Computed values

AgMgGaTe<sub>3</sub> (space group C222) was studied in HSE06, where its computed energy band gap equals 1.30 eV.